Sc2WO6 (#150); r2SCAN; formation energy -3.21 eV/atom
body-centered cubic Ta(110) on CsCl-type PrMg(110); r2SCAN+rVV10; work of separation 2.71 J/m²; shortest distance across 2.90 Å; contact potential 1.42 eV
Ba0.5Pb0.5SnO3/Ca0.5Pb0.5SnO3 on Ba0.5Ca0.5SnO3(001); a dielectric-dependent hybrid with spin–orbit coupling; hole barrier from the first layer into the second -0.696 eV; calculated first layer's gap 3.12 eV; calculated second layer's gap 3.28 eV
cubic LiBr(110) on rhombohedral KPrTe2(10-14); r2SCAN+rVV10; work of separation 0.375 J/m²; shortest distance across 2.82 Å; interface dipole 0.179 eV
GaAs/Cd0.1875Mg0.8125S on Ge(110); HSE06 with spin–orbit coupling (remark: this method failed a lab check: barrier for electrons); electron barrier from the first layer into the second 0.279 eV
CdxZn1−xO (x = 0.25)–ZnO heterointerface, strained to ZnO (10−10); HSE06 with spin–orbit coupling; electron barrier from the first layer into the second 0.531 eV; calculated first layer's gap 1.92 eV; calculated second layer's gap 2.47 eV
cubic Ir(110) on α-SrTa2O6(100); r2SCAN+rVV10; shortest distance across 2.00 Å; interface dipole 0.689 eV
half-Heusler YNiSb(110) covered by face-centered cubic Pt(100), fit 3; r2SCAN+rVV10 with HSE06 band edges (remark: this method failed a lab check: a barrier's change between two metals on one substrate); electron barrier 0.176 eV; hole barrier 0.225 eV
Ba2CaP2 (#63); HSE06; calculated band gap 1.36 eV
P42/mnm IrO2(110) on P42/mnm MgF2(110); r2SCAN+rVV10 (remark: this method failed a lab check: work of separation); work of separation 2.25 J/m²
Na on GaSb(001); r2SCAN with HSE06 band edges (remark: this method failed a lab check: a barrier's change between two contacts on one III–V crystal; this method failed a lab check: a barrier's change between two nitrides or other such compounds on Si or Ge); electron barrier 0.0430 eV; hole barrier 0.494 eV
hexagonal BN(0001) on tetragonal Ba2TiSi2O8(100); r2SCAN+rVV10; work of separation 0.380 J/m²; shortest distance across 1.59 Å; interface dipole 1.66 eV